Task: estimate the SevenNet-l3i5 (machine-learned potential) result for monoclinic intermetallic RuRh3Co2 in C2/m.
Answer: bulk modulus K 208 GPa